| crystal | system | functional | remark | result |
|---|---|---|---|---|
| the reaction W(CH3)4* → W(CH3)3* + CH3* on Si-terminated tetragonal WSi2(112) | - | r2SCAN+rVV10//rev-vdW-DF2 | this method puts whole depositions too far uphill | reaction energy E_rxn, non-interacting separate adsorbates -1.14 eV |
| a-InGaO (In:Ga = 1:5) | Ga atom (neighbours O at 1.88, 1.90 and 1.92 Å; nearest metal Ga at 3.08 Å; 1.9 Å from the defect) with the most spin in its sphere at an O vacancy holding one H (charge 0; as H on metal; the missing O was bonded to 1 In and 3 Ga; nearest metals Ga at 1.9 Å, Ga at 2.1 Å, In at 2.3 Å, Ga at 2.3 Å and In at 3.5 Å) | LAK on r2SCAN geometries | a learned potential made the glass; it may ionize in a larger cell; this form is never the stable one in HSE06 | s-channel spin population in the atom's projector augmented-wave sphere 0.168 electrons; p-electron spin moment of the atom within its PAW sphere 0.098 electrons; atomic d spin population ρ_d within the PAW radius 0.007 electrons |